revPBE+D3(BJ) gives B3P2Sb (space group Imm2) a calculated Eg (direct) of 0.841 eV.
GFN1-xTB (tight binding) predicts that AlGa3In2N6 (space group P3m1) (+0.8% biaxial strain in the (11-20) plane) has a mean atomic volume of 14.4 Å³ per atom.
MACE-MPA-0 (machine-learned potential) predicts that NbW (space group R-3m) has an energy relative to the Cmmm phase of 399.1 meV/atom.
DFT-r2SCAN predicts that a nanosheet of S8Sn3Zr (-1.5% uniaxial strain in its plane, at right angles to a shortest lattice vector) has an ionisation energy of 6.99 eV.